Calculated properties

| formula | case | theory | remark | log10 of the probability of reaction per impinging gas molecule at 300 °C, provided the layer does not block it |
|---|---|---|---|---|
| Ru(acac)2(CO)2* → Ru(acac)(CO)2* + acac* on Ru(10-15)/CO (5.9 CO per nm²) | 1.69 nm² cell, acac: acetylacetonate | harmonic transition-state theory on RPBE//rev-vdW-DF2 | any barrier to entering the layer is left out; DFT didn't follow the whole path; may be too fast, as any rise to the separated fragments isn't counted | -29.8 |